DFT results

1. Sr4AuZn3 (104) (P4/mmm): RPBE (remark: on (104), next to Sr and Zn) dissociative adsorption barrier of gas-phase N2 (RPBE) 0.95 eV, RPBE energy barrier for N2 dissociation from the molecularly adsorbed state 1.06 eV, ETS for N2 dissociation in RPBE 0.948 eV, RPBE dissociative adsorption energy of N2 (adjacent fragments) -0.79 eV
2. α-MoSi2 (I4/mmm), (110) surface: RPBE (remark: on (110), next to Mo and Si) dissociative adsorption barrier of gas-phase N2 (RPBE) 1.08 eV, RPBE dissociative adsorption energy of N2 (adjacent fragments) -0.71 eV